Calculated properties

Q: What does r2SCAN give for substitutional platinum in Os (P6_3/mmc, hexagonal)?
A: The Bader charge of Pt is -0.47 e, the magnetic moment of Pt is 0 μB, the relaxation volume is 1.0 Å³ and the shortest Pt-Os distance is 2.70 Å.

Task: estimate the r2SCAN on r2SCAN+rVV10 geometries result for a surface Pt atom (bonded to 9 Pt, and to Zn of the adsorbate; level with the adsorbate-free surface's top heavy atom; one of 3 alike) beside the adsorbed product of the step ZnEt* → Zn* + Et* (earlier: ZnEt2 dissociates at its bond to Et) on bare Pt(111) (coverage 0.94 per nm²) (remark: the program warned about the relaxation's electronic state; the product may have lower forms).
Answer: Bader charge of Pt (ground state) -0.18 e, Bader charge of Pt (with the core hole, counting its charge) -0.10 e and range of the initial-state Pt 4f7/2 shifts over the like atoms (highest less lowest) 0.06 eV